When the Va(N)-O(N) associate in wurtzite aluminum nitride (charge -1, spin 1/2, about Cs symmetry, nucleus: Al with 2 N at 2.01 to 2.02 Å and 1 Al at 2.61 Å, with the most spin) is calculated with PBEsol on HSE06 geometries, the quadrupole coupling eQVzz/h of ²⁷Al is -5.42 MHz and the net spin on the atom (in its Voronoi cell) is 0.210 electrons.
We ran DD-PBE0 on HSE06 geometries on the O(i)-H(i) associate in corundum (alumina) (charge 0, spin 1/2, about C1 symmetry, nucleus: Al with 6 O at 1.84 to 2.06 Å, 1.89 Å from the atom with the most spin) (remark: this charge is never the stable one; the sign means little, as η is near 1) and found that its quadrupole coupling eQVzz/h of ²⁷Al is -5.41 MHz.